Simulation summary

Within r2SCAN+rVV10, tetrakis(ethylmethylamido)hafnium adsorbed on a full inhibitor layer of acetic acid (bound by AcOH + OH* → C2H3O2* + H2O; 3.4 per nm²), less one molecule per cell, on amorphous SiO2 with 4.1 OH per nm² (1.45 nm² cell) (remark: one patch of a glass that a learned potential made; the slab has a lower form) is found to have a shortest distance from the molecule's Hf to an inhibitor's O of 2.36 Å, a height of the precursor's Hf above the undisturbed layer's top heavy atom of 0.9 Å and a net Bader charge of the adsorbed molecule of 0.07 e.

HfI4 adsorbed on a full inhibitor layer of acetylacetone (enol) (bound by Hacac + NH2* → C5H7O2* + NH3; 3.4 per nm²) on amorphous Si3N4 with 4.3 NH2 and 4.3 NH per nm² (1.16 nm² cell) was studied in r2SCAN+rVV10 (remark: one patch of a glass that a learned potential made; the slab has a lower form), where its shortest distance from the molecule's Hf to an inhibitor's O equals 2.09 Å, its height of the precursor's Hf above the undisturbed layer's top heavy atom equals 2.1 Å and its net Bader charge of the adsorbed molecule equals -0.05 e.

Within r2SCAN+rVV10, tetrakis(dimethylamido)hafnium adsorbed on a full inhibitor layer of HCOOH (bound by HCOOH → CHO2* + ½ H2; 6.7 per nm²) on bare Cu(111) (1.48 nm² cell) is found to have a shortest distance from the molecule's Hf to an inhibitor's O of 2.31 Å, a height of the precursor's Hf above the undisturbed layer's top heavy atom of 3.2 Å and a net Bader charge of the adsorbed molecule of 0.25 e.